Calculated properties

Compound & Space group & Theory & Theoretical maximum gap around the Fermi energy [eV] & Theoretical electronic gap between occupied and empty levels [eV] \\
\hline
Al$_{3}$PAs$_{2}$ & #5 & DFT-HSE06 & 1.998 & 1.998 \\